{"formula": "TiN(111) covered by 2/3 ML O + 1/3 ML OH, both on the N sites that continue the bulk lattice", "case": "surface Ti atom (bonded to 3 O, and to 3 F and Mo of the adsorbate; 1.0 Å above the adsorbate-free surface's top heavy atom) beside intact adsorbed MoF6, areal coverage of 1.08 per square nanometer", "xc": "PBEsol ΔSCF on r2SCAN+rVV10 geometries", "remark": "its lab check passed, but had no case like this; an idealized termination; may be in another magnetic state; its calibration, in a metal, may not carry over; a bond of the surface opens", "core-level Ti 2p3/2 binding energy (from the Fermi level, calibrated to one measured line) [eV]": 455.13}
{"formula": "three-coordinated Si bonded to one Ge, one O and one Si near the interface of HfO₂/SiO₂ on Si₀.₇₅Ge₀.₂₅(001) biaxially strained to Si", "case": "0.6 Å into the Si0.75Ge0.25 from interface 1, the upper (001) face of Si0.75Ge0.25 against SiO2, total charge 0, reaction: Si-H + H2O → Si-OH + H2", "xc": "RPBE + transition-state theory with a kT/h prefactor", "remark": "one path at one site in one model; the products have a lower arrangement; not checked against measurements", "log10 of the zero-point-corrected reverse rate per second (at 125 °C)": -5.9, "log10 of the zero-point-corrected reverse rate per second (at 400 °C)": 2.0}
{"formula": "ordered Hf₀.₅Zr₀.₅O₂", "sg": "Cmmm", "case": "Sc on the Hf site", "xc": "r2SCAN", "Bader charge of the Sc atom (defect charge -1) [e]": 2.15}
{"formula": "Al3Lu", "sg": "Pm-3m", "case": "antisite disorder, long-range order parameter 0.74, where 1 is ordered and 0 random", "xc": "r2SCAN on PBEsol geometries", "density of states at the Fermi level [states/(eV atom)]": 0.40, "energy above the perfect crystal [eV/atom]": 0.151}
{"formula": "one Mn atom on free-standing monolayer h-BN with a single B vacancy whose 3 rim atoms are replaced by O", "case": "where it lands", "xc": "r2SCAN+rVV10", "remark": "this method missed its lab check", "distance from the sheet's mid-plane [Å]": 2.20}
{"formula": "NbSi₂(101̄2) slab with one Hf atom substituted at the Nb site 1.2 Å below its Si-terminated surface", "xc": "BEEF-vdW on rescaled rev-vdW-DF2 geometries", "remark": "the same calculation in rev-vdW-DF2 missed its lab check on pure metals", "substitution energy (Hf taken from solid Hf, Nb returned to solid Nb) [eV]": 0.00, "segregation energy (from the like site 4.1 Å deep, negative if this site is favored) [eV]": -0.32}
{"formula": "cadmium telluride", "sg": "F4̄3m", "case": "Se substituting for Te at the (111) coherent twin boundary, rotational twin, charge state 0", "xc": "PBEsol on r2SCAN geometries", "remark": "not checked against measurements", "segregation energy (on the site nearest the fault plane, negative if bound) [eV]": -0.002}
{"formula": "amorphous In-Ga-Zn-O (In:Ga:Zn = 1:3:6)", "case": "Zn atom (bonded to 4 O; 3.07 Å from the defect) at an O vacancy holding two H (charge +2; as one H on metal and a hydroxyl; the missing O was bonded to 1 In, 1 Ga and 2 Zn; nearest metals Ga at 1.9 Å, Zn at 2.0 Å, Zn at 2.2 Å, In at 3.1 Å and Ga at 3.5 Å)", "xc": "HSE06 on r2SCAN geometries", "remark": "such values missed their lab check; a learned potential made the glass", "quadrupole coupling C_Q of ⁶⁷Zn [MHz]": -14.9}
{"formula": "an isolated pair of neutral Te and Bi atoms", "case": "lowest electronic state found, classical scattering by the repulsive part of the potential, Bi striking Te at rest, by laboratory energy", "xc": "scalar-relativistic r2SCAN", "remark": "not checked against measurements", "nuclear stopping cross section (at 264 eV) [eV Å²]": 776, "nuclear stopping cross section (at 791 eV) [eV Å²]": 1520, "nuclear stopping cross section (at 2638 eV) [eV Å²]": 2950, "nuclear stopping cross section (at 7913 eV) [eV Å²]": 4910}
{"formula": "CHCC* → CH* + C2* on Si-terminated CoSi₂(111) with 16.1 preadsorbed Si atoms/nm²", "case": "simulation cell of 1.12 nm² in the surface plane", "xc": "RPBE//rev-vdW-DF2", "remark": "the barrier may be too high, as the path starts above the reactants' lowest state; the surface itself rearranges", "activation barrier from the adsorbed reactant [eV]": 2.73, "energy of the transition state less that on the clean surface, both relative to the gas [eV]": 2.00}
{"formula": "gas-phase fragmentation of the NbCl₅⁻ anion to Cl⁻ and neutral NbCl₄", "xc": "ωB97M-V//ωB97X-D3(BJ)", "remark": "not checked against measurements", "dissociation energy at 0 K [eV]": 2.56}
{"formula": "O-site vacancy in the amorphous phase of In₂O₃", "case": "180-atom cell, configuration 4", "xc": "r2SCAN + transition-state theory", "remark": "a learned potential made the glass; not checked against measurements", "activation energy of the defect's diffusivity (charge +2, 100 to 400 °C) [eV]": 0.87, "log10 of the diffusivity's Arrhenius prefactor in cm²/s (charge +2, 100 to 400 °C)": -1.9}
{"formula": "amorphous In-Ga-Zn-O (In:Ga:Zn = 2:3:1)", "case": "O atom (bonded to 1 In and 2 Ga; 2.64 Å from the defect) at interstitial H (charge -1; as a hydroxyl; nearest metals Zn at 2.5 Å, Ga at 2.5 Å, Ga at 2.6 Å, Ga at 2.8 Å and Ga at 3.2 Å)", "xc": "r2SCAN", "remark": "not checked against measurements; a learned potential made the glass; metals trap two of the electrons, and in HSE06 such forms are almost never as stable as charge +1; without the cell's charged background, about 0.2 eV higher per unit of positive charge; with the core hole its sign may differ", "initial-state O 1s binding-energy shift (relative to its element's mean in the defect-free film) [eV]": -0.04, "initial-state O 1s binding-energy shift (relative to the same atom without the defect) [eV]": 0.42}
{"formula": "substitutional Al at the Zr site in an amorphous ZrO₂ stack between TiN(001) electrodes with 5.2 extra O/nm²", "case": "6-fold O-coordinated site in a-ZrO₂, 8.4 Å from the electrode's outermost plane at interface 1, 8.6×10¹³ cm⁻²", "xc": "HSE06", "remark": "one site in one model", "charge state at the electrode's Fermi level [e]": -1, "number of Bader electrons that the electrode gains from the defect": -0.36, "length of the Al atom's shortest bond, to O [Å]": 1.75, "Bader charge of the Al atom [e]": 2.57}
{"formula": "near-interfacial V_O in an amorphous Al₂O₃/InGaZnO₄ bilayer, both layers amorphous", "case": "a-InGaZnO₄ side, 1.5 Å from interface 1, local coordination 1 Ga + 2 In, Fermi level at the valence band maximum of a-InGaZnO₄, O₂ molecule reference", "xc": "HISS", "remark": "one site in one model; a nearby site is lower; a lower state of another sort isn't counted; a lower structure may be missing; not checked against measurements", "formation energy (charge +2) [eV]": -2.57}
{"formula": "N_Se point defect in unsupported puckered 2D SnSe", "xc": "HSE06", "remark": "not checked against measurements", "formation energy when neutral (from N2 gas and solid Se) [eV]": 2.91}